Computed values

PET-OMat-S (machine-learned potential) predicts that Pd6FeSb in P4/mmm has a compression modulus of 149 GPa.
GGA-PBEsol predicts that Al4InSb2As3 in I-4m2 has a compression modulus of 60 GPa.
GGA-PBEsol gives Sc2SbSe in R-3m a compression modulus of 79 GPa.
SevenNet-l3i5 (machine-learned potential) gives Zr8Co6PdPt in P2/m (remark: doubtful: it relaxed to a cell whose proportions differ from the given one's by over 8%) a compression modulus of 147 GPa.
SevenNet-l3i5 (machine-learned potential) gives CsCl-type TiCu a compression modulus of 131 GPa.
PET-OMat-S (machine-learned potential) predicts that BaSn3S4 in Cmmm has a compression modulus of 49 GPa.
r2SCAN meta-GGA predicts that ZnCo2Gd3 in P4/mmm has a compression modulus of 66 GPa.
MACE-MPA-0 (machine-learned potential) predicts that Pd3Pt4Fe in I4/mmm has a compression modulus of 215 GPa.
EAM (force field) predicts that Al5Co in P4/mmm has a compression modulus of 82 GPa.
PET-OMat-S (machine-learned potential) gives CuCo3Hf8 in C222 a compression modulus of 121 GPa.
GGA-PBEsol gives GaPtV in P63/mmc (remark: not the ground state; doubtful) a compression modulus of 206 GPa.
GGA-PBEsol gives TlRb2As in Amm2 (on the lattice of Cs2TlAs) a compression modulus of 9 GPa.
PET-OMat-S (machine-learned potential) gives Al3Cu3Rh in R3m a compression modulus of 121 GPa.
r2SCAN meta-GGA predicts that TiLi4S4 in I-42m has a compression modulus of 27 GPa.
SevenNet-l3i5 (machine-learned potential) predicts that Ba2IrO4 in I4/mmm (on the lattice of Sr2IrO4) has a compression modulus of 187 GPa.
MACE-MPA-0 (machine-learned potential) gives Rh3Co5 in Pmm2 a compression modulus of 214 GPa.